Simulation summary

* Al8TiHf3 (R3m): TM density of states within about 0.4 eV of the Fermi level 0.406 states/eV per atom
* Sb3AsTe3 (C2/m), neutral Te vacancy (site 1 of 3), 42-atom cell: optPBE-vdW density of states within about 0.4 eV of the Fermi level 0.238 states/eV per atom
* (100) ZrScS surface (P4/nmm), 3.6 Å film: SG4 work function 3.2 eV
* hcp titanium, substitutional Au dopant, 1 in 36: PET-OMat-S (machine-learned potential) substitution energy -0.8 eV
* (100) CrNbTe5 surface (P2_1/m), 8.8 Å film: HSE06 (remark: doubtful: it includes the strain energy of another functional's geometry) surface energy 0.7 J/m2
* Ga5InPAs5 (Cm): WC formation energy -0.3 eV/atom
* (11-20) Sc3Sb2S surface (P-3m1), 5.9 Å film: HISS density of states within about 0.2 eV of the Fermi level 0.290 states/eV per atom
* PdRh2Ti (P4/mmm): PBEsol density of states within about 0.4 eV of the Fermi level 0.803 states/eV per atom